Calculated properties

Q: What does r²SCAN+U give for NiMnF$_{6}$ in R$\bar{3}$, No. 148 (temperature: 300)?
A: The share of the heat-carrying phonons' scattering that is by four-phonon collisions at 300 K by the Boltzmann equation in r2SCAN+U is 7.7 % and the free path beyond which half of the heat is carried at 300 K by the Boltzmann equation in r2SCAN+U is 31.8 nm.

Task: estimate the r²SCAN result for KCaAu$_{10}$ in Pmmm, No. 47.
Answer: volume 21.0 Å³ per atom

Q: What does r²SCAN give for Mg$_{2}$Ga$_{4}$Al in I4/mmm, No. 139?
A: The net moment is 0.00 μB per atom.

Task: estimate the r²SCAN+rVV10 result for the (111) surface plane of Ag$_{2}$Sn$_{2}$Te$_{3}$ in P2$_{1}$/c, No. 14 (remark: perhaps lowered by a distortion).
Answer: surface energy 0.35 J/m²

Task: estimate the HSE06 result for GaAl$_{7}$Te$_{12}$ in Pm, No. 6.
Answer: computed band gap 1.36 eV

Task: estimate the HSE06 result for SnGeSi$_{4}$ in P2/m, No. 10.
Answer: computed least direct gap 0.59 eV

Q: What does r²SCAN give for the (21$\bar{3}$0) surface plane of CoIrAl$_{6}$ in P$\bar{6}$m2, No. 187 (spin-unpolarized)?
A: The surface energy is 1.46 J/m².

Q: What does r²SCAN give for the (010) surface plane of Cu$_{2}$CdSiS$_{4}$ in Pmn2$_{1}$, No. 31?
A: The ionization potential is 5.28 eV.

Q: What does a learned potential, quasi-harmonic to first order, on a structure that the potential relaxed and DFT didn't give for Cu2Ag6Zn3Si2 in Pmma?
A: The mean linear thermal expansion at 300 K by a learned potential is 19.1 10⁻⁶/K, the mean Grüneisen parameter at 300 K by a learned potential is 1.97, the thermal pressure coefficient at 300 K by a learned potential is 5.04 MPa/K, the thermal expansion along a at 300 K by a learned potential is 26.5 10⁻⁶/K, the thermal expansion along b at 300 K by a learned potential is 6.3 10⁻⁶/K and the thermal expansion along c at 300 K by a learned potential is 24.6 10⁻⁶/K.

Q: What does r²SCAN give for Pd$_{5}$Te$_{4}$ in Pmm2, No. 25?
A: The root-mean-square Fermi velocity is 3.23 10⁵ m/s, the plasma frequency along a is 3.65 eV, the plasma frequency along b is 2.77 eV and the plasma frequency along c is 2.99 eV.

Q: What does r²SCAN+U give for CrRu(BO3)2 in R-3?
A: The shear modulus is 109 GPa and the Young's modulus is 281 GPa.

Q: What does r²SCAN give for ZrNb$_{2}$C$_{3}$ in Immm, No. 71?
A: The energy of formation is -0.77 eV per atom.

Task: estimate the r²SCAN result for Ru$_{2}$SeS$_{3}$ in P2$_{1}$, No. 4.
Answer: computed band gap 0.71 eV

Q: What does r²SCAN give for Ni$_{3}$PdSi$_{4}$ in P2$_{1}$/m, No. 11?
A: The phonon-limited resistivity at 300 K along the best direction in r2SCAN is 12.20 μΩ cm.

Q: What does r²SCAN+rVV10 give for Mg2Ga2TeSeBr4 in R3m?
A: The density is 4.39 g/cm³, the energy above competing phases is 16 meV/atom and the cohesive energy is 3.31 eV/atom.

Task: estimate the r²SCAN+rVV10 with the gap of HSE06, with independent particles result for Ag2Pb2Te2S in R-3m.
Answer: film's extinction coefficient k at 365 nm 3.19 and film's refractive index n at 365 nm 3.22

Q: What does r²SCAN's bands fitted to HSE06's (with spin-orbit coupling) give for GaAsSe$_{4}$ in I$\bar{4}$, No. 82 (temperature: 900, bands: hse06, carriers: electrons, doping: 19)?
A: The band gap of the bands used, in HSE06 with spin-orbit coupling is 1.41 eV.

Q: What does r²SCAN+rVV10 give for ScTa$_{2}$S$_{6}$ in P$\bar{3}$1m, No. 162?
A: The shear modulus is 30 GPa and the Young's modulus is 73 GPa.

Task: estimate the r²SCAN result for chalcopyrite cadmium silicon arsenide (temperature: 300, grain: 50).
Answer: lattice thermal conductivity in its best direction at 300 K by the Boltzmann equation in r2SCAN 7.97 W/(m K), mean lattice thermal conductivity with one isotope of each element at 300 K by the Boltzmann equation in r2SCAN 7.79 W/(m K), share of the heat-carrying phonons' scattering that is by four-phonon collisions at 300 K by the Boltzmann equation in r2SCAN 13.6 %, free path beyond which half of the heat is carried at 300 K by the Boltzmann equation in r2SCAN 248.3 nm, lattice thermal conductivity along a at 300 K by the Boltzmann equation in r2SCAN 7.97 W/(m K) and lattice thermal conductivity along b at 300 K by the Boltzmann equation in r2SCAN 7.97 W/(m K)

Q: What does r²SCAN+DMFT at 600 K with a fixed double counting give for MgCo$_{6}$GaGe$_{5}$ in P$\bar{6}$m2, No. 187 (double counting: fixed, bands: r2scan, kelvin: 600)?
A: The resistivity's change with a tenth of the assumed scattering rate is 79 %.

Q: What does Eliashberg theory (on r²SCAN's linear response, with PBEsol's spin-orbit correction) give for Li$_{3}$PtGe$_{2}$ in P$\bar{3}$m1, No. 164 (spin-orbit: if heavy)?
A: The superconducting temperature by isotropic Eliashberg theory is 0.4 K, the superconducting temperature by anisotropic Eliashberg theory in r2SCAN, with any correction for spin-orbit coupling is 0.4 K, the electron-phonon coupling λ is 0.42, the logarithmic mean energy of the phonons that couple in r2SCAN, with any correction for spin-orbit coupling is 14.2 meV, the Sommerfeld coefficient γ in r2SCAN, with any correction for spin-orbit coupling is 3.74 mJ/(mol K²) and the London penetration depth without defects in r2SCAN, with any correction for spin-orbit coupling is 47 nm.

Task: estimate the a model fitted to full electron-phonon transport (PBEsol, on bands fitted to HSE06's) result for In$_{2}$GaAlP$_{4}$ in I$\bar{4}$2m, No. 121 (carriers: electrons) (remark: not converged).
Answer: best power factor with electrons, as a mean over directions, by a model fitted to full matrix elements 14 μW/(cm K²)

Task: estimate the r²SCAN result for Mg$_{2}$NbO$_{2}$F$_{3}$ in Imm2, No. 44.
Answer: energy of formation -3.34 eV per atom

Task: estimate the HSE06 result for boron suboxide in R$\bar{3}$m, No. 166 (temperature: 300, grain: 20).
Answer: lattice thermal conductivity along c at 300 K by the Boltzmann equation in HSE06 213.03 W/(m K)

Q: What does r²SCAN, without spin-orbit coupling, over all directions give for rutile-type magnesium hydride?
A: The mean electron mass is 0.51 electron masses.

Q: What does HSE06 give for Y$_{2}$CF$_{2}$ in P6$_{3}$mc, No. 186?
A: The computed band gap is 1.69 eV.

Q: What does HSE06 give for WMoO$_{4}$ in P$\bar{1}$, No. 2?
A: The computed band gap is 0.96 eV.

Task: estimate the r²SCAN result for TaAlB$_{4}$ in P6/mmm, No. 191.
Answer: volume 8.8 Å³ per atom

Q: What does r²SCAN give for CaY4As4Te in I4/m?
A: The shear modulus is 49.5 GPa and the Young's modulus is 120 GPa.

Task: estimate the HSE06 result for RbBaIn$_{2}$(PO$_{4}$)$_{3}$ in P2$_{1}$3, No. 198.
Answer: energy of formation -2.39 eV per atom

Q: What does r²SCAN give for LiSc5Zr3N9 in Cm?
A: The net moment is 0.00 μB per atom.

Q: What does r²SCAN give for the (101) surface of ZnGa2TiN4 in I-42m?
A: The surface energy is 2.15 J/m².